In5NAs4(11-20) in #160, 6.3 Å thick | PBE | specific surface energy: 0.39 J m-2
YTe (yttrium telluride) in #194, (11-20) surface plane, 4.2 Å thick | PBE | specific surface energy: 0.49 J m-2
CoNi2Si6 (cobalt nickel silicide) in #71, (100) surface plane, 7.5 Å thick | r2SCAN (remark: doubtful: it includes the strain energy of another functional's geometry) | specific surface energy: 1.55 J m-2
MoAs2 (molybdenum arsenide) in #12, (100) surface plane, 7.9 Å thick | PBEsol | specific surface energy: 1.37 J m-2
InAlAs2 in P-3m1, (10-10) surface, 10.0 Å film | SevenNet-l3i5 (machine-learned potential) | specific surface energy: 0.44 J m-2
Co2HfSi2 in I4/mmm, (100) surface, 7.4 Å film | MACE-MPA-0 (machine-learned potential) | specific surface energy: 2.41 J m-2
NbFeSb in F-43m, (110) surface, 4.2 Å film | PET-OMat-S (machine-learned potential) | specific surface energy: 1.65 J m-2
rock-salt ScN in Fm-3m, (001) surface, 8.9 Å film | PW91 (remark: doubtful: it includes the strain energy of another functional's geometry) | specific surface energy: 1.25 J m-2